{"compound": "TlSe-type In0.5Ga0.5Te", "system": "positive charge carriers (holes)", "method": "HSE06 + SOC", "thermopower S with 1e+18 carriers/cm³ at 600 K [uV/K]": 29, "thermopower S with 1e+19 carriers/cm³ at 600 K [uV/K]": 60, "thermopower S with 1e+20 carriers/cm³ at 600 K [uV/K]": 111}
{"compound": "Ca2Pd3AuIn2", "space_group": "P3m1", "system": "Ca 2p core level, reference: calcium, in space group 225", "method": "r2SCAN meta-GGA", "XPS binding energy referenced to EF [eV]": 345.38, "chemical shift of the core level [eV]": -0.82, "initial-state contribution to the core-level shift [eV]": -1.48, "screening contribution to the core-level shift [eV]": 0.66}
{"compound": "monoclinic aluminum niobate", "space_group": "C2/m, monoclinic", "method": "r2SCAN meta-GGA", "high-frequency dielectric constant ε∞": 3.90, "ionic contribution to the dielectric constant": 8.52, "refr. index": 1.97, "birefringence Δn": 0.120, "normal-incidence reflectivity from ε∞": 0.107, "electronic dipole polarizability [Å³ per formula unit]": 8.28}
{"compound": "tellurium dioxide (TeO2)", "space_group": "C2, monoclinic", "method": "r2SCAN meta-GGA", "static εr": 17.4, "observed": "TeO2 (paratellurite, P41212): static permittivity = 23.44 (single crystal, 300 K)"}
{"compound": "Td-tungsten ditelluride", "method": "r2SCAN+rVV10", "volumetric expansion from zero-point vibrations relative to the static lattice [% of volume]": 0.17, "300 K volume [A^3/atom]": 26.51, "crystal density (300 K) [g/cm^3]": 9.17, "static-lattice bulk modulus [GPa]": 30, "incompressibility at 0 K [GPa]": 29, "incompressibility at 300 K [GPa]": 28, "observed": "density = 9.43 g/cm³"}
{"compound": "TlLuTe2", "space_group": "R-3m, rhombohedral", "method": "r2SCAN + SOC", "remark": "The undoped crystal's own electrons and holes change the coefficient by 10 μV/K or more up to 10¹⁸ per cm³ at 900 K, and the second set's often at heavier doping and lower temperature too. Those values hang on the gap, and on giving electrons and holes the same relaxation time. r2SCAN usually makes a gap too narrow. HSE06 gives these bands a gap of 0.79 eV", "intrinsic carrier density at 600 K [per cm³]": 1e+17, "intrinsic carrier density at 900 K [per cm³]": 1.4e+18}
{"compound": "RbTl(SO4)2", "space_group": "R32, rhombohedral", "system": "positive charge carriers (holes)", "method": "r2SCAN + SOC", "thermopower S with 1e+18 carriers/cm³ at 900 K [uV/K]": 834, "thermopower S with 1e+19 carriers/cm³ at 900 K [uV/K]": 636, "thermopower S with 1e+20 carriers/cm³ at 900 K [uV/K]": 438, "thermopower S with 1e+21 carriers/cm³ at 900 K [uV/K]": 242}
{"compound": "SrCuScSeS2", "space_group": "Cmcm, orthorhombic", "system": "electron transport", "method": "HSE06 + SOC", "thermopower S with 1e+18 carriers/cm³ at 600 K [uV/K]": -562, "thermopower S with 1e+19 carriers/cm³ at 600 K [uV/K]": -366, "thermopower S with 1e+20 carriers/cm³ at 600 K [uV/K]": -181, "thermopower S with 1e+21 carriers/cm³ at 600 K [uV/K]": -61}
{"compound": "double perovskite Ca2CrTaO6", "method": "r2SCAN+U and HSE06", "static εr": 20.0}
{"compound": "BeSiP2", "space_group": "I-42d, tetragonal", "method": "HSE06 + SOC", "S (undoped, τ ∝ 1/DOS, 900 K) [uV/K]": -418}
{"compound": "ZnMnGa4Se8", "space_group": "P-4, tetragonal", "method": "r2SCAN+rVV10 and HSE06", "ν of the strongest IR band [1/cm]": 238, "maximum IR mode intensity [km/mol]": 612, "total infrared intensity [km/mol]": 2645, "maximum polar LO phonon wavenumber [1/cm]": 277}
{"compound": "MgZnSn2As4", "space_group": "I-4", "method": "r2SCAN+rVV10", "percent expansion of the a axis for 1% volume expansion": 0.35, "Δc/c (%) per 1% ΔV/V": 0.31}